First-principles data

[GGA-PBEsol] hexagonal Ru in P63/mmc, Ge randomly substituted for Ru, 6.2 per 100 lattice sites: mass density = 12.4 g cm⁻³, ΔV/V0 vs. the defect-free crystal with equal site count (uncertainty ≥ 0.5 percentage points) = 0.6 %